| Crystal | Symmetry | System | Functional | Result |
|---|---|---|---|---|
| La₃ScO₆ | Cmc2₁ | no spin | r2SCAN+U | formation energy from the elements -3.8 eV per atom |
| CrP₂N₅ | C2/m | - | r2SCAN+rVV10 | net magnetic moment μ 0.0 Bohr magnetons per atom |
| Sc₄Mg₃Ag₃ | P4/mmm | - | r2SCAN meta-GGA | formation energy from the elements -0.2 eV per atom |
| TiTa₂AgZnSn₂Ge | Cm | no spin | r2SCAN meta-GGA | formation energy from the elements -0.2 eV per atom |
| MnFeAs (023) surface | Cmc2₁ | - | r2SCAN meta-GGA | surface energy σ 1.0 J m⁻² |
| BiAs | R3̄m | - | r2SCAN+rVV10 | signed distance to the hull of all other phases (positive above) 71 meV/atom; D(EF) 0.08 per eV per atom |
| ZrNb₂Fe₄Ni | R3m | - | r2SCAN meta-GGA | ρ_calc 8.19 g/cm³; E_coh 5.32 eV per atom; D(EF) 0.669 per eV per atom |
| Co2Ni3In | P21/m | - | r2SCAN meta-GGA | ρ_calc 9.36 g/cm³; signed distance to the hull of all other phases (positive above) 147 meV/atom; E_coh 4.25 eV per atom; D(EF) 0.87 per eV per atom |
| CoFeF₅ | P1̄ | - | r2SCAN+U | bulk elastic modulus 66 GPa |
| GeS2 | P-3m1 | - | r2SCAN meta-GGA | net magnetic moment μ 0.0 Bohr magnetons per atom |
| Co3O4 | Fd-3m | start: r²SCAN | DFT (r2SCAN) | Eg (r2SCAN starting point of G0W0) 1.31 eV |
| Ir2Si3 | Pmn21 | - | r2SCAN meta-GGA | formation energy from the elements -0.6 eV per atom |